First-principles data

CH4 adsorbed on Si-terminated Mo5Si3(110) by rev-vdW-DF2 => change in zero-point vibrational energy (ZPVE) upon adsorption 0.02 eV, total net Bader charge summed over the adsorbate atoms -0.03 e, ΔΦ$_{ads}$ at an area of 1.01 nm² per adsorbate -0.02 eV, ω$_{max}$ of the adsorbate (harmonic) 3055 cm⁻¹
MoO2Br adsorbed on Mo(111) by rev-vdW-DF2 => change in zero-point vibrational energy (ZPVE) upon adsorption 0.03 eV, total net Bader charge summed over the adsorbate atoms -1.82 e, ΔΦ$_{ads}$ at an area of 1.2 nm² per adsorbate 0.32 eV, ω$_{max}$ of the adsorbate (harmonic) 544 cm⁻¹
atomic Cl adsorbed on Si-terminated hexagonal MoSi2(10-11) by rev-vdW-DF2 => change in zero-point vibrational energy (ZPVE) upon adsorption 0.03 eV, total net Bader charge summed over the adsorbate atoms -0.69 e, ΔΦ$_{ads}$ at an area of 1.07 nm² per adsorbate -0.13 eV, ω$_{max}$ of the adsorbate (harmonic) 249 cm⁻¹
Al(hfac)(CH3)2 adsorbed on Cu(111), hfac: hexafluoroacetylacetonate by rev-vdW-DF2 => change in zero-point vibrational energy (ZPVE) upon adsorption -0.01 eV, total net Bader charge summed over the adsorbate atoms -0.10 e, ΔΦ$_{ads}$ at an area of 1.41 nm² per adsorbate -0.12 eV, ω$_{max}$ of the adsorbate (harmonic) 3154 cm⁻¹
surface-bound TaI$_{5}$ on aluminum-terminated Al$_{3}$Ta(110) by rev-vdW-DF2 (remark: some starts fell apart, so it may be short-lived) => change in zero-point vibrational energy (ZPVE) upon adsorption 0.01 eV, total net Bader charge summed over the adsorbate atoms -1.90 e, ΔΦ$_{ads}$ at an area of 1.4 nm² per adsorbate 0.94 eV, ω$_{max}$ of the adsorbate (harmonic) 135 cm⁻¹
Ru(CH2CHCHCH2)(PhEt) adsorbed on Ru(10-11), PhEt: ethylbenzene by rev-vdW-DF2 => change in zero-point vibrational energy (ZPVE) upon adsorption -0.21 eV, total net Bader charge summed over the adsorbate atoms -0.66 e, ΔΦ$_{ads}$ at an area of 1.59 nm² per adsorbate -1.05 eV, ω$_{max}$ of the adsorbate (harmonic) 3066 cm⁻¹
W(110) with adsorbed C$_{2}$H$_{2}$ by rev-vdW-DF2 => change in zero-point vibrational energy (ZPVE) upon adsorption 0.07 eV, total net Bader charge summed over the adsorbate atoms -1.25 e, ΔΦ$_{ads}$ at an area of 1.14 nm² per adsorbate -0.32 eV, ω$_{max}$ of the adsorbate (harmonic) 2953 cm⁻¹
Al(Me-amd)Cl2 adsorbed on Al-terminated RuAl(100), Me-amd: N,N'-dimethylacetamidinate by rev-vdW-DF2 => change in zero-point vibrational energy (ZPVE) upon adsorption 0.03 eV, total net Bader charge summed over the adsorbate atoms -0.54 e, ΔΦ$_{ads}$ at an area of 1.07 nm² per adsorbate -0.47 eV, ω$_{max}$ of the adsorbate (harmonic) 3066 cm⁻¹